DFT results

amorphous H49Si40N11 at 1.801 g/cm³ was studied in r²SCAN+rVV10 (remark: a learned potential made the glass), where its tensile modulus equals 42.7 GPa, its mean bond length ⟨d⟩ equals 2.083 angstrom, its formation energy per atom (E$_{form}$) equals -0.113 eV/atom and its hydrostatic stress (compression positive) equals 2.2 GPa.

Within r2SCAN, glassy (Al2O3)0.685(La2O3)0.167(HfO2)0.148 (remark: a learned potential made the glass) is found to have a static dielectric constant of 13.5.

amorphous Ta58Al28Bi8Ti6 oxide was studied in r²SCAN+rVV10 (remark: a learned potential made the glass), where its mass per unit volume equals 6.645 g/cm³, its tensile modulus equals 102 GPa, its mean cation coordination number equals 5.39, its mean bond length ⟨d⟩ equals 1.956 angstrom and its formation energy per atom (E$_{form}$) equals -2.98 eV/atom.

Within r2SCAN, amorphous Hf54Al25La14Si7 oxide (remark: a learned potential made the glass) is found to have a static dielectric constant of 16.3.

non-crystalline Sn$_{0.54}$Mg$_{0.25}$Hf$_{0.16}$In$_{0.05}$O$_{1.725}$ was studied in r2SCAN (remark: a learned potential made the glass), where its static dielectric constant equals 14.4.

non-crystalline Ge$_{32}$Se$_{35}$Te$_{33}$ was studied in r²SCAN with HSE06's shift (remark: a learned potential made the glass), where its index of refraction at 1550 nm equals 3.187.

Within r²SCAN with HSE06's shift, non-crystalline Zn$_{0.77}$Sn$_{0.23}$O$_{1.23}$ (remark: a learned potential made the glass) is found to have an index of refraction at 633 nm of 2.065.

non-crystalline Zr$_{0.78}$Nb$_{0.13}$Ta$_{0.09}$O$_{2.11}$ was studied in r²SCAN+rVV10 (remark: a learned potential made the glass), where its mass per unit volume equals 5.728 g/cm³, its tensile modulus equals 134 GPa, its mean cation coordination number equals 6.58, its mean bond length ⟨d⟩ equals 2.110 angstrom and its formation energy per atom (E$_{form}$) equals -3.49 eV/atom.

non-crystalline Sn$_{0.74}$Si$_{0.11}$W$_{0.08}$In$_{0.07}$O$_{2.045}$ was studied in r²SCAN+rVV10 (remark: a learned potential made the glass), where its mass per unit volume equals 6.095 g/cm³, its tensile modulus equals 112 GPa, its mean cation coordination number equals 5.52, its mean bond length ⟨d⟩ equals 2.018 angstrom and its formation energy per atom (E$_{form}$) equals -1.89 eV/atom.

non-crystalline Si$_{0.79}$Mg$_{0.13}$Al$_{0.08}$O$_{1.83}$ was studied in r²SCAN+rVV10 (remark: a learned potential made the glass), where its mass per unit volume equals 2.452 g/cm³, its tensile modulus equals 80.5 GPa, its mean cation coordination number equals 4.15, its mean bond length ⟨d⟩ equals 1.701 angstrom and its formation energy per atom (E$_{form}$) equals -2.98 eV/atom.

Within r2SCAN, non-crystalline Al$_{0.56}$Si$_{0.44}$O$_{x}$N$_{y}$ (N/(N+O) = 0.14) (remark: a learned potential made the glass) is found to have a static dielectric constant of 6.86.

Within r²SCAN+rVV10, non-crystalline Ge$_{38}$Se$_{62}$ (remark: a learned potential made the glass) is found to have a mass per unit volume of 4.409 g/cm³, a tensile modulus of 21.8 GPa, an average CN of 2.71, a mean bond length ⟨d⟩ of 2.398 angstrom and a formation energy per atom (E$_{form}$) of -0.187 eV/atom.

non-crystalline Al$_{0.4}$Hf$_{0.38}$La$_{0.22}$O$_{1.69}$ was studied in r²SCAN with HSE06's shift (remark: a learned potential made the glass), where its theoretical E$_{g}$ (Tauc) equals 5.77 eV and its index of refraction at 633 nm equals 1.946.

non-crystalline Hf$_{0.82}$La$_{0.1}$Y$_{0.08}$O$_{x}$N$_{y}$ (N/(N+O) = 0.32) was studied in r²SCAN with HSE06's shift (remark: a learned potential made the glass), where its theoretical E$_{g}$ (Tauc) equals 3.67 eV and its index of refraction at 633 nm equals 2.307.

non-crystalline Al$_{0.64}$Y$_{0.19}$La$_{0.17}$O$_{1.5}$ was studied in r²SCAN with HSE06's shift (remark: a learned potential made the glass), where its index of refraction at 633 nm equals 1.803.

Within r²SCAN with HSE06's shift, amorphous Hf59Nb26Ge15 oxide (remark: a learned potential made the glass) is found to have a theoretical E$_{g}$ (Tauc) of 4.39 eV and an index of refraction at 633 nm of 2.091.

non-crystalline Si$_{0.66}$Ca$_{0.34}$O$_{x}$N$_{y}$ (N/(N+O) = 0.17) was studied in r²SCAN+rVV10 (remark: a learned potential made the glass), where its mass per unit volume equals 2.774 g/cm³, its tensile modulus equals 87.3 GPa, its mean cation coordination number equals 4.75, its mean bond length ⟨d⟩ equals 2.002 angstrom and its formation energy per atom (E$_{form}$) equals -2.78 eV/atom.

Within r²SCAN+rVV10, amorphous Sb10Ge9Se81 (remark: a learned potential made the glass) is found to have a mass per unit volume of 4.455 g/cm³, a tensile modulus of 13.8 GPa, an average CN of 2.32, a mean bond length ⟨d⟩ of 2.444 angstrom and a formation energy per atom (E$_{form}$) of -0.0500 eV/atom.

non-crystalline Sn$_{0.53}$In$_{0.24}$Ge$_{0.23}$O$_{1.88}$ was studied in r²SCAN with HSE06's shift (remark: a learned potential made the glass), where its theoretical E$_{g}$ (Tauc) equals 2.32 eV and its index of refraction at 633 nm equals 2.040.

Within r²SCAN with HSE06's shift, amorphous Ta74La19Si7 oxide (remark: a learned potential made the glass) is found to have a theoretical E$_{g}$ (Tauc) of 4.75 eV and an index of refraction at 633 nm of 2.080.

Within a learned potential, non-crystalline SiO$_{x}$N$_{y}$ (N/(N+O) = 0.31) is found to have a density (d) of 2.573 g/cm³, a number density (ρ$_{N}$) of 77.36 atoms/nm³ and a mean cation coordination number of 3.998.

non-crystalline Zr$_{0.57}$Si$_{0.43}$O$_{x}$N$_{y}$ (N/(N+O) = 0.4) was studied in r²SCAN with HSE06's shift (remark: a learned potential made the glass), where its theoretical E$_{g}$ (Tauc) equals 3.60 eV and its index of refraction at 633 nm equals 2.208.

Within r2SCAN, non-crystalline Sn$_{0.62}$Zn$_{0.26}$In$_{0.12}$O$_{1.68}$ (remark: a learned potential made the glass) is found to have a static dielectric constant of 14.7.

amorphous Ta62Al38 oxide was studied in r²SCAN with HSE06's shift (remark: a learned potential made the glass), where its theoretical E$_{g}$ (Tauc) equals 4.81 eV and its index of refraction at 633 nm equals 2.000.

amorphous Si56Ba31Al13 oxynitride with 14% N was studied in r2SCAN (remark: a learned potential made the glass), where its static dielectric constant equals 10.0.

Within r2SCAN, non-crystalline Si$_{0.49}$La$_{0.37}$Al$_{0.14}$O$_{1.745}$ (remark: a learned potential made the glass) is found to have a formation energy per atom (ΔE$_{f}$) of -3.276 eV/atom.

non-crystalline In$_{0.36}$Sn$_{0.34}$Si$_{0.3}$O$_{1.82}$ was studied in r²SCAN with HSE06's shift (remark: a learned potential made the glass), where its index of refraction at 633 nm equals 1.895.

Within r²SCAN with HSE06's shift, non-crystalline Ge$_{26}$Te$_{74}$ (remark: a learned potential made the glass; this method failed a lab check: Tauc gap, between like materials) is found to have a theoretical E$_{g}$ (Tauc) of 0.604 eV.

non-crystalline Sn$_{0.57}$In$_{0.43}$O$_{1.785}$ was studied in r²SCAN with HSE06's shift (remark: a learned potential made the glass), where its index of refraction at 633 nm equals 2.088.

amorphous Ge49Te33Se18 was studied in r2SCAN (remark: a learned potential made the glass), where its static dielectric constant equals 28.3.

Within r²SCAN with HSE06's shift, amorphous Si32Sb30Te38 (remark: a learned potential made the glass) is found to have an index of refraction at 1550 nm of 4.261.

non-crystalline Hf$_{0.72}$Al$_{0.22}$Sc$_{0.06}$O$_{x}$N$_{y}$ (N/(N+O) = 0.06) was studied in r²SCAN with HSE06's shift (remark: a learned potential made the glass), where its theoretical E$_{g}$ (Tauc) equals 4.68 eV and its index of refraction at 633 nm equals 2.071.